Simulation summary

crystal & symmetry & system & functional & lowest zone-center optical phonon frequency (negative if imaginary) [cm^-1] \\
\hline
Sr$_2$CaRuSe$_6$ & I4/m & - & HSE06 & -62.15 \\
ordered Sn$_{0.125}$Si$_{0.375}$Ge$_{0.5}$ & P3m1 & at 1.5 GPa & r2SCAN & 48.02 \\